Computed values

α-GeTe, Au$_{i}$ defect by DD-RSH-CAM → distance from the Au atom to its nearest neighbour, Ge (charge -1) 2.46 Å